{"formula": "Ba₂PdAl₂", "sg": "R-3m", "xc": "r2SCAN", "total magnetic moment per atom [μB per atom]": 0.00}
{"formula": "CaCdPb", "sg": "P-62m", "xc": "r2SCAN", "free-carrier plasma energy without interband screening [eV]": 2.11, "minimum principal-axis bare plasma energy ħω_p,min [eV]": 1.99, "lowest plasmon energy ħω_pl [eV]": 10.64, "Q_LSP (−ε′/ε″) at 633 nm": 0.04, "opaque-surface solar absorptance α_sol [%]": 42, "visible light transmission (VLT) through a 10 nm film [%]": 16}
{"formula": "Sb2S6O21", "sg": "P-1", "xc": "r²SCAN+rVV10", "C44 [GPa]": 21.0, "C55 [GPa]": 19.1, "C66 [GPa]": 17.8, "C14 [GPa]": -3.9, "C15 [GPa]": -1.6, "C16 [GPa]": -0.4}
{"formula": "C₈H₁₄ClNO", "sg": "P2₁", "xc": "r²SCAN+rVV10", "valence-band separation Ev1 − Ev2 [eV]": 0.35}